interstitial H in amorphous InGaZnO4 (168-atom sample no. 6, Fermi level at the conduction band minimum, against ½H2) was studied in DD-PBE0 (remark: a learned potential made the glass; not checked against measurements), where its formation energy of the most favorable site in the +1 charge state equals -0.64 eV, its formation energy E_f at the most favorable site for charge -1, with the -1 state restricted to the hydride equals 0.47 eV and its formation energy at the energetically preferred site for a hydroxyl beside a pair of trapped electrons, net charge -1 equals 0.15 eV. Within transition-state theory on optB88-vdW//r2SCAN+rVV10, the reaction [C2H5O]* + Hf(NEtMe)4 → NEtMe* + [C2H5O]Hf(NEtMe)3 (Hf(NEtMe)4 = tetrakis(ethylmethylamido)hafnium) at a full inhibitor layer of ethanol (bound by EtOH → C2H5O* + ½ H2; 5.7 per nm²), less one molecule per cell, on clean (0001) facet of Ru (at a gas pressure of 10 Pa, in a 1.57 nm² simulation cell) (remark: not checked against measurements; an unconfirmed saddle; the separated products may be too high; the top may be a constrained point on the way into the layer; with estimated vibrations) is found to have a log10 of net reaction events per site per second at 150 °C, disregarding competing reactions of -14.2, a log10 of net reaction events per site per second at 250 °C, disregarding competing reactions of -12.8 and a log10 of net reaction events per site per second at 350 °C, disregarding competing reactions of -11.8. Within ωB97M-V//r2SCAN+rVV10, 3-hexyne adsorbed on β-Si3N4(0001) with 6.0 NH2 and 6.0 NH per nm² (adsorbed as the whole molecule, 0.67 per square nanometre) (remark: not checked against measurements) is found to have an adsorption energy, defined as E(adsorbate/surface) − E(surface) − E(free adsorbate) of -0.56 eV. CH3N(CH2)CH3 on the (0001) surface of cobalt was studied in rev-vdW-DF2, where its q_Bader(ads) equals -0.22 e, its work-function difference between the surface with and without the adsorbate, one adsorbate per 0.85 nm² equals -1.34 eV and its wavenumber of the stiffest harmonic adsorbate mode equals 3019 1/cm. Y incorporated on the Hf sublattice in m-hafnium oxide (charge state -1, free-carrier scattering neglected, defect concentration 1 × 10²⁰ cm⁻³) was studied in HSE06 (partly with r2SCAN force constants) + T-matrix and Boltzmann transport (remark: the same calculation in r2SCAN missed its lab check on dopants that give free carriers; the host's anharmonic force constants fit less well than usual), where its average mass-only phonon-defect scattering rate at 1.5 THz equals 0.28 ns⁻¹, its average mass-only phonon-defect scattering rate at 2 THz equals 0.92 ns⁻¹, its average mass-only phonon-defect scattering rate at 3 THz equals 6.5 ns⁻¹, its average mass-only phonon-defect scattering rate at 4 THz equals 25 ns⁻¹, its average mass-only phonon-defect scattering rate at 6 THz equals 38 ns⁻¹ and its average mass-only phonon-defect scattering rate at 8 THz equals 48 ns⁻¹. Within ωB97M(2)//PBE0-D3(BJ), gaseous VI is found to have an energy of the broken-symmetry triplet relative to the quintet of 62.5 kJ/mol. Within optB88-vdW//rev-vdW-DF2, H loss from NH2* to give NH* and H* on the N-terminated (10-11) facet of epsilon-TaN (remark: not checked against measurements) is found to have a ΔrE for separately adsorbed species of -0.66 eV. Within r2SCAN+rVV10, the band of the umbrella of GeH3 bonded to Si (mixed with the umbrella of GeH3 bonded to Ge; one mode per cell) at the reacting site after the step Ge2H6(g) → GeH3* + GeH3* (at neighbouring atoms of two dimers in one row (bare Si and bare Ge)) on otherwise H-terminated Si(001)-2×1 (cell area 2.4 nm²) (remark: not checked against measurements; this method's intensities are noisy on Si and Ge, and weak ones by twofold or more; the product may have lower forms) is found to have an IR intensity per cell with the field normal to the surface of 170 km/mol.